Calculated properties

1. diamond-structure Si, at 10 gigapascals: DFT-LDA (remark: doubtful: it includes the strain energy of another functional's geometry) enthalpy relative to the Pm-3m structure -28.11 meV/atom
2. PtS2, 2D slab: HSE theoretical band gap 2.73 eV
3. Ga2NbMn (#31): PET-OMat-S (machine-learned potential) (remark: not the ground state) volume 15.3 Å³/atom
4. Hf2CN (#123): WC density of states within about 0.2 eV of the Fermi level 0.224 states/eV per atom, mean Fermi velocity 8.861 10⁵ m/s